DFT results

| compound | space group | functional | volume [Å³/atom] |
|---|---|---|---|
| Li$_3$MoO$_3$H$_3$ | R3, No. 146 | HSE06 | 10.0 |